DFT results

Pb2TeO5 [C2/c], (001) surface, against: water
functional: HSE06, as a correction to r2SCAN+rVV10
ionisation energy by HSE06: 6.09 eV
electron affinity by HSE06: 2.74 eV

InNHF [Pmn21], (010) surface, atoms: as cut
functional: HSE06, as a correction to r2SCAN+rVV10
ionisation energy by HSE06: 8.92 eV
electron affinity by HSE06: 6.50 eV

RbW2O4F5 [C2/m], (110) surface
functional: HSE06, as a correction to r2SCAN+rVV10
ionisation energy by HSE06: 8.00 eV
electron affinity by HSE06 at the most stable face: 3.58 eV

Tl$_{2}$Nb$_{4}$O$_{11}$(100) slab [No. 11], against: water
functional: HSE06, as a correction to r2SCAN
ionisation energy by HSE06: 6.22 eV
electron affinity by HSE06: 2.88 eV

Ba2AsCl [R-3m], (0001) surface
functional: HSE06, as a correction to r2SCAN+rVV10
remark: about 0.6 eV less on a face of like energy
ionisation energy by HSE06: 4.20 eV
electron affinity by HSE06 at the most stable face: 2.51 eV

AgAlF$_{6}$(01-12) slab [No. 148]
functional: HSE06, as a correction to r2SCAN
ionisation energy by HSE06: 11.00 eV
electron affinity by HSE06: 8.12 eV

WO(PO4)F [P-1], (100) surface
functional: HSE06, as a correction to r2SCAN+rVV10
ionisation energy by HSE06: 10.76 eV
electron affinity by HSE06: 6.00 eV

SnSi35C36 [P3m1], (10-10) surface, against: water
functional: HSE06, as a correction to r2SCAN+rVV10
ionisation energy by HSE06: 6.05 eV
electron affinity by HSE06: 2.93 eV

Ba$_{2}$CuScO$_{3}$Te(001) slab [No. 129]
functional: HSE06, as a correction to r2SCAN+rVV10
ionisation energy by HSE06: 2.35 eV
electron affinity by HSE06 at the most stable face: 0.26 eV

PbThO$_{4}$(100) slab [No. 14]
functional: HSE06, as a correction to r2SCAN+rVV10
remark: about 1.0 eV more on a face of like energy
ionisation energy by HSE06: 6.59 eV
electron affinity by HSE06 at the most stable face: 4.09 eV

CuMg$_{2}$AlSe$_{4}$(110) slab [No. 31], atoms: as cut, against: water
functional: HSE06, as a correction to r2SCAN+rVV10
ionisation energy by HSE06: 5.39 eV
electron affinity by HSE06: 2.56 eV

KNa3Sr2Te2I4 [C2/m], (10-1) surface, against: InP
functional: HSE06, as a correction to r2SCAN+rVV10
ionisation energy by HSE06: 4.91 eV
electron affinity by HSE06: 1.31 eV

LaPaO$_{4}$(112) slab [No. 141]
functional: HSE06, as a correction to r2SCAN
ionisation energy by HSE06: 7.00 eV
electron affinity by HSE06: 2.47 eV

CrSiTeO$_{8}$(001) slab [No. 2]
functional: HSE06, as a correction to r2SCAN+rVV10
ionisation energy by HSE06: 9.97 eV
electron affinity by HSE06 at the most stable face: 6.05 eV

NiHfF7 [P212121], (001) surface
functional: HSE06, as a correction to r2SCAN+rVV10
ionisation energy by HSE06: 12.00 eV
electron affinity by HSE06 at the most stable face: 8.83 eV

CsMg$_{4}$SbTe$_{3}$(0001) slab [No. 164]
functional: HSE06, as a correction to r2SCAN+rVV10
remark: about 2.4 eV more on a face of like energy
ionisation energy by HSE06: 1.47 eV
electron affinity by HSE06 at the most stable face: -0.23 eV

LaTh$_{2}$ON$_{3}$(0001) slab [No. 166]
functional: HSE06, as a correction to r2SCAN+rVV10
ionisation energy by HSE06: 4.01 eV
electron affinity by HSE06: 1.74 eV

Ni$_{2}$SnO$_{4}$(210) slab [No. 227]
functional: HSE06, as a correction to r2SCAN+U+rVV10
remark: about 1.5 eV more on a face of like energy
ionisation energy by HSE06: 6.57 eV
electron affinity by HSE06 at the most stable face: 4.26 eV

Cs2HfI6 [Fm-3m], (111) surface
functional: HSE06, with the vacuum from r2SCAN+rVV10
ionisation energy by HSE06: 6.04 eV
electron affinity by HSE06 at the most stable face: 3.07 eV

CdMnSn$_{2}$O$_{7}$(101) slab [No. 63]
functional: HSE06, as a correction to r2SCAN
remark: the crystal distorts in a learned potential
ionisation energy by HSE06: 8.01 eV
electron affinity by HSE06: 5.41 eV

PbO(001) slab [No. 85]
functional: HSE06, as a correction to r2SCAN+rVV10
ionisation energy by HSE06: 4.46 eV
electron affinity by HSE06 at the most stable face: 2.40 eV

Tl$_{4}$Al$_{2}$SiTe$_{2}$S$_{5}$(010) slab [No. 2]
functional: HSE06, with the vacuum from r2SCAN+rVV10
ionisation energy by HSE06: 4.41 eV
electron affinity by HSE06: 2.90 eV

CsLiAl4Sb2Te4 [I-4m2], (001) surface
functional: HSE06, as a correction to r2SCAN+rVV10
ionisation energy by HSE06: 2.06 eV
electron affinity by HSE06 at the most stable face: 0.28 eV

Bi2BeTaVO9 [Cm], (010) facet
functional: HSE06, as a correction to r2SCAN+rVV10
ionisation energy by HSE06: 9.96 eV
electron affinity by HSE06 at the most stable face: 7.52 eV

Hf$_{2}$TiSnO$_{8}$(100) slab [No. 3], against: Si
functional: HSE06, as a correction to r2SCAN+rVV10
remark: about 0.3 eV more on a face of like energy
ionisation energy by HSE06: 8.95 eV
electron affinity by HSE06: 3.94 eV

Li2CdGeS4 [Pmn21], (010) surface, against: water
functional: HSE06, as a correction to r2SCAN+rVV10
ionisation energy by HSE06: 6.67 eV
electron affinity by HSE06: 3.16 eV

LiAgSc$_{2}$O$_{4}$(0001) slab [No. 164], against: InP
functional: HSE06, as a correction to r2SCAN
ionisation energy by HSE06: 4.57 eV
electron affinity by HSE06: 0.37 eV

TlBi$_{2}$B$_{5}$O$_{12}$(001) slab [No. 62]
functional: HSE06, as a correction to r2SCAN+rVV10
ionisation energy by HSE06: 8.31 eV

Ca$_{4}$Cd$_{5}$O$_{8}$(OH)F(0001) slab [No. 164]
functional: HSE06, as a correction to r2SCAN+rVV10
ionisation energy by HSE06: 7.45 eV
electron affinity by HSE06 at the most stable face: 5.23 eV

ordered W$_{0.5}$Mo$_{0.5}$S$_{2}$(100) slab [No. 38]
functional: HSE06, with the vacuum from r2SCAN+rVV10
ionisation energy by HSE06: 5.62 eV
electron affinity by HSE06: 4.16 eV

CrB$_{6}$O$_{12}$(4-3-11) slab [No. 148]
functional: HSE06, as a correction to r2SCAN+rVV10
ionisation energy by HSE06: 8.81 eV
electron affinity by HSE06 at the most stable face: 6.71 eV